When a free-standing (101) film of 6 cation layers cut from anatase (I41/amd) TiO2 (2×1 cell, bare, doped with 1 Sr for Ti and 1 O vacancy per 39 Å² cell, dopants in the second cation layer) is calculated with PBEsol on r²SCAN+rVV10 geometries (remark: the same calculation in r2SCAN+rVV10 missed its lab check), the Sr segregation energy relative to the central layer of the film, negative for favorable segregation is -0.556 eV per Sr.

When the C-As pair (C_Ge–As_Ge) in diamond-cubic Ge (total spin moment of 1 μB in the 0 charge state and 0 μB in the -1 charge state) is calculated with r²SCAN (remark: the pair isn't bound at some charges; such energies were too low in their lab check), the Franck-Condon photoionization energy for electron release from charge -1 is 0.15 eV and the vertical emission energy for recombination of a valence band hole with the defect in charge state -1 is 0.30 eV.

We ran HSE06 ΔSCF on r²SCAN+rVV10 geometries on a surface Ga atom (bonded to 3 O, and to N of the adsorbate; 1.3 Å below the adsorbate-free surface's top heavy atom) beside the adsorbed product of the step O-Sn(iPr)(NMe2)2* + H2O → O-Sn(iPr)(NMe2)(OH)* + HNMe2 (earlier: Sn(iPr)(NMe2)3 binds at O-H and loses NMe2 as HNMe2) on a-InGaZnO₄ with OH coverage of 6.9 nm⁻² (adsorption density 0.86 nm⁻²) (remark: its lab check passed, but had no case like this; one small patch, and a learned potential made the glass; the surface is metastable, as it has a lower form; the product may have lower forms) and found that its XPS chemical shift of Ga 2p3/2 from the substrate component is 0.44 eV.

We ran HSE06 ΔSCF on r²SCAN+rVV10 geometries on a C atom (bonded to 2 H and 2 C) of intact adsorbed Si(nPr)Cl3 on hydroxylated anatase TiO2(001), with 4.7 terminal OH per nm² (coverage 0.78 per nm²) (remark: not checked against measurements; the real surface's full reconstruction is left out) and found that its core-level C 1s binding-energy shift (relative to C bonded to 2 H and 2 C in gaseous Si(nPr)Cl3) is -1.05 eV.